MACE-MPA-0+D3(BJ) (machine-learned potential) run on monoclinic Br8 C10 N2 (No. 14), at 2 GPa finished: softest optical mode frequency at q = 0 (negative if unstable) = 12.97 cm-1
EAM (force field) run on monoclinic Fe1 Ni8 Pt3 (No. 10) finished: softest optical mode frequency at q = 0 (negative if unstable) = 62.02 cm-1
rev-vdW-DF2 run on Ti3S5Te (P31m) finished: softest optical mode frequency at q = 0 (negative if unstable) = 103.1 cm-1
PET-OMAD-S+D3(BJ) (machine-learned potential) run on monoclinic Mg2 Se3 Te2 Zn3 (No. 8) finished: softest optical mode frequency at q = 0 (negative if unstable) = 39.82 cm-1
MACE-MPA-0 (machine-learned potential) run on orthorhombic Fe3 Ti13 (No. 38) finished: softest optical mode frequency at q = 0 (negative if unstable) = 79.17 cm-1
SevenNet-l3i5 (machine-learned potential) run on hexagonal Al3 Re1 Si2 Zr3 (No. 189) finished: softest optical mode frequency at q = 0 (negative if unstable) = 111.8 cm-1
PET-OMAD-S (machine-learned potential) run on orthorhombic Cd3 Mg1 S2 Se2 (No. 42) finished: softest optical mode frequency at q = 0 (negative if unstable) = 48.29 cm-1
PBEsol run on VMnFeZn (F-43m) (remark: doubtful) finished: softest optical mode frequency at q = 0 (negative if unstable) = 228.3 cm-1
MACE-MPA-0 (machine-learned potential) run on tetragonal Co2 Ga2 Ir2 Mn1 Zn1 (No. 99) finished: softest optical mode frequency at q = 0 (negative if unstable) = 93.58 cm-1
PET-OMat-S (machine-learned potential) run on LuPt5 (P6/mmm) finished: softest optical mode frequency at q = 0 (negative if unstable) = -33.37 cm-1
PET-OMat-S (machine-learned potential) run on Ba6MgAg (I4/mmm) finished: softest optical mode frequency at q = 0 (negative if unstable) = 34.99 cm-1
r2SCAN run on V3NbRu2 (P4/mmm) finished: softest optical mode frequency at q = 0 (negative if unstable) = 75.34 cm-1
MACE-MPA-0 (machine-learned potential) run on trigonal Be1 Mn2 Se2 Te1 (No. 156) (remark: not the ground state) finished: softest optical mode frequency at q = 0 (negative if unstable) = 39.70 cm-1
MACE-MPA-0 (machine-learned potential) run on rhombohedral Ir2 Ni2 Ru3 (No. 166) finished: softest optical mode frequency at q = 0 (negative if unstable) = 50.29 cm-1
PET-MAD-S 1.6+D3(BJ) (machine-learned potential) run on Cd2Hg4S3Se3 (P3m1) finished: softest optical mode frequency at q = 0 (negative if unstable) = 16.17 cm-1
PET-OMat-S (machine-learned potential) run on Pb2CaNP (P4/mmm) finished: softest optical mode frequency at q = 0 (negative if unstable) = -225.1 cm-1
MACE-MPA-0 (machine-learned potential) run on orthorhombic Al1 Ga1 In2 Sb4 (No. 38), -0.5% biaxial strain in the (001) plane finished: softest optical mode frequency at q = 0 (negative if unstable) = 36.04 cm-1
AM05 run on trigonal Ge1 Si1 (No. 164) finished: softest optical mode frequency at q = 0 (negative if unstable) = 61.64 cm-1
MACE-MPA-0 (machine-learned potential) run on tetragonal Ni1 Ru3 Si5 W1 (No. 99) finished: softest optical mode frequency at q = 0 (negative if unstable) = 54.20 cm-1
EAM (force field) run on orthorhombic Fe1 Ni2 Pt3 (No. 65) finished: softest optical mode frequency at q = 0 (negative if unstable) = 98.12 cm-1
PBEsol run on tetragonal Ag8 Pb1 (No. 139) finished: softest optical mode frequency at q = 0 (negative if unstable) = 67.59 cm-1
PET-OMat-S (machine-learned potential) run on orthorhombic Cd1 Co2 Mg1 O4 (No. 65) finished: softest optical mode frequency at q = 0 (negative if unstable) = 106.7 cm-1
PBEsol run on MnCu2Ga (F-43m) finished: softest optical mode frequency at q = 0 (negative if unstable) = 167.9 cm-1
r2SCAN run on CsNa2Cl3 (P-3m1) finished: softest optical mode frequency at q = 0 (negative if unstable) = 59.21 cm-1